compound & symmetry & functional & result & lab value \\
\hline
Ca2LaGe2Si2 & #115 & r2SCAN & volume 23.6 Å³/atom & - \\
MnF3 & R-3 & r²SCAN+U+rVV10 & formation energy -2.75 eV/atom & MnF3 (C2/c): formation enthalpy -256 kcal/mol (298 K, mass spectrometry and calorimetry) \\
LiSrP & P63/mmc & HSEsol & theoretical band gap 1.95 eV & - \\
Eu(PF6)Cl & #160 & r²SCAN+rVV10 & formation energy -3.07 eV/atom & - \\